Computed values

| crystal | symmetry | system | functional | result |
|---|---|---|---|---|
| Hf₂MoPd (110) | P4/mmm, tetragonal | slab thickness = 7.0 Å | hybrid DFT (HSE06) | density of states N(E) averaged over approximately EF ± 0.2 eV 0.619 states/eV per atom |
| Mg2SeI2 | P-3m1 | sheet, 2 layers | HISS+SOC | computed Eg^dir 4.086 eV |